Computed values

| Compound | Symmetry | Case | Theory | Remark | Result |
|---|---|---|---|---|---|
| MgZn3Se4 | I-42m | Ni on Mg's site | r²SCAN with HSE06 band edges | - | zero-phonon line (ZPL) for hole capture at q = -1 2.07 eV; lattice relaxation energy for hole capture by the -1 charge state 0.21 eV; mean energy of the phonons coupled to hole capture by a centre of charge -1 21 meV; lower bound on the Huang–Rhys factor S for hole capture in charge state -1 10.0; classical barrier for nonradiative hole capture in charge state -1 4.18 eV; vertical emission energy for radiative hole capture by the -1 state 1.87 eV |
| olivine-type MgAl2S4 | - | Be_Al, multiplicity 4, Wyckoff letter c, fractional position 0.41, 0.25, 0.91 | r²SCAN with HSE06 band edges | - | zero-phonon line (ZPL) for electron capture at q = 0 3.16 eV; reorganization energy for electron capture by the q = 0 defect 0.77 eV; mean phonon energy ħω for electron capture at q = 0 36 meV; lower-bound Huang-Rhys factor for capture of an electron by the defect with charge 0 21.0; classical electron capture barrier ΔE_b (initial charge 0) 1.87 eV; luminescence peak if a centre of charge 0 captures an electron radiatively 2.39 eV |
| Te2SO7 | Pmn21, No. 31 | V_Te | r²SCAN+rVV10 with HSE06 band edges | further charges may be stable; The perfect crystal gains by a distortion that a defect or a carrier set off in another calculation, so it is probably unstable at 0 K, and these numbers are for the undistorted form | zero-phonon line (ZPL) for electron capture at q = -3 2.68 eV; reorganization energy for electron capture by the q = -3 defect 1.48 eV; mean phonon energy ħω for electron capture at q = -3 57 meV; classical electron capture barrier ΔE_b (initial charge -3) 0.24 eV; luminescence peak if a centre of charge -3 captures an electron radiatively 1.20 eV; photoluminescence linewidth at room temperature for recombination of a conduction-band electron with the defect in charge state -3 0.76 eV |
| Sr7Zr(BO3)6 | R-3 | Cr on Zr's site | r²SCAN with HSE06 band edges | - | zero-phonon line (ZPL) for electron capture at q = 0 4.00 eV; reorganization energy for electron capture by the q = 0 defect 0.99 eV; mean phonon energy ħω for electron capture at q = 0 98 meV; lower-bound Huang-Rhys factor for capture of an electron by the defect with charge 0 10.2; classical electron capture barrier ΔE_b (initial charge 0) 2.28 eV; luminescence peak if a centre of charge 0 captures an electron radiatively 3.01 eV |
| AlSiP3 | Pnma, No. 62 | V_P, 8d: 0.11, 0.06, 0.61 | r²SCAN with HSE06 band edges | - | zero-phonon line (ZPL) for hole capture at q = 0 0.54 eV; lattice relaxation energy for hole capture by the 0 charge state 0.30 eV; mean energy of the phonons coupled to hole capture by a centre of charge 0 32 meV; lower bound on the Huang–Rhys factor S for hole capture in charge state 0 9.3; classical barrier for nonradiative hole capture in charge state 0 0.05 eV |
| chalcopyrite AgAlS2 | - | samarium substituting for silver | r²SCAN with HSE06 band edges | - | zero-phonon line (ZPL) for hole capture at q = +1 2.20 eV; lattice relaxation energy for hole capture by the +1 charge state 0.36 eV; mean energy of the phonons coupled to hole capture by a centre of charge +1 28 meV; classical barrier for nonradiative hole capture in charge state +1 2.33 eV; vertical emission energy for radiative hole capture by the +1 state 1.84 eV; PL FWHM (300 K, hole capture, initial charge +1) 0.34 eV |
| CdAlSbTe | R3m, No. 160 | Pm_Cd | r²SCAN+rVV10 with HSE06 band edges | further charges may be stable | zero-phonon line (ZPL) for hole capture at q = -1 1.60 eV; lattice relaxation energy for hole capture by the -1 charge state 0.58 eV; vertical emission energy for radiative hole capture by the -1 state 1.01 eV; PL FWHM (300 K, hole capture, initial charge -1) 0.41 eV |
| BeCdSi2P4 | I-4, No. 82 | Dy_Cd | r²SCAN with HSE06 band edges | - | zero-phonon line (ZPL) for hole capture at q = 0 1.82 eV; lattice relaxation energy for hole capture by the 0 charge state 0.19 eV; mean energy of the phonons coupled to hole capture by a centre of charge 0 23 meV; classical barrier for nonradiative hole capture in charge state 0 3.52 eV; vertical emission energy for radiative hole capture by the 0 state 1.63 eV; PL FWHM (300 K, hole capture, initial charge 0) 0.24 eV |
| scheelite-type CaMoO4 | I41/a, No. 88 | Li_Ca | r²SCAN with HSE06 band edges | - | zero-phonon line (ZPL) for electron capture at q = 0 3.94 eV; reorganization energy for electron capture by the q = 0 defect 1.11 eV; mean phonon energy ħω for electron capture at q = 0 66 meV; lower-bound Huang-Rhys factor for capture of an electron by the defect with charge 0 16.7; classical electron capture barrier ΔE_b (initial charge 0) 1.81 eV; luminescence peak if a centre of charge 0 captures an electron radiatively 2.83 eV |
| CaSc2O4 | Fd-3m | Li on Ca's site | r²SCAN with HSE06 band edges | - | zero-phonon line (ZPL) for electron capture at q = 0 4.52 eV; reorganization energy for electron capture by the q = 0 defect 1.27 eV; mean phonon energy ħω for electron capture at q = 0 57 meV; lower-bound Huang-Rhys factor for capture of an electron by the defect with charge 0 22.2; classical electron capture barrier ΔE_b (initial charge 0) 2.08 eV; luminescence peak if a centre of charge 0 captures an electron radiatively 3.25 eV |
| Pb2NbO2(SeO3)2Cl | P21, No. 4 | Tl_Pb, 2a (0.18, 0, 0.2) | r²SCAN with HSE06 band edges | further charges may be stable | zero-phonon line (ZPL) for electron capture at q = 0 2.62 eV; reorganization energy for electron capture by the q = 0 defect 1.03 eV; mean phonon energy ħω for electron capture at q = 0 42 meV; classical electron capture barrier ΔE_b (initial charge 0) 0.62 eV; luminescence peak if a centre of charge 0 captures an electron radiatively 1.59 eV; photoluminescence linewidth at room temperature for recombination of a conduction-band electron with the defect in charge state 0 0.60 eV |
| CuNb3O8 | P21/c, No. 14 | Fe_Nb, atomic position 4e: 0.25, 0.75, 0.42 | r²SCAN with HSE06 band edges | further charges may be stable | zero-phonon line (ZPL) for hole capture at q = -3 1.35 eV; lattice relaxation energy for hole capture by the -3 charge state 0.23 eV; mean energy of the phonons coupled to hole capture by a centre of charge -3 69 meV; lower bound on the Huang–Rhys factor S for hole capture in charge state -3 3.4; classical barrier for nonradiative hole capture in charge state -3 1.34 eV; vertical emission energy for radiative hole capture by the -3 state 1.12 eV |